compound	functional	Mo-I bond length to the leaving ligand in the reactant [Å]	summed Wiberg-Mayer bond order to the departing ligand	relaxed bond stiffness (inverse compliance) of the bond being cleaved [N/m]	Σq_Bader over the atoms of the leaving ligand, reactant state [e]	vertical electronic dissociation energy (unrelaxed fragments) [kJ mol⁻¹]
gas-phase reaction MoI4 → MoI3 + I	PBE0-D3(BJ)	2.567	1.09	193	-0.31	270
gas-phase reaction MoI5 → MoI4 + I	PBE0-D3(BJ)	2.642	0.98	131	-0.28	178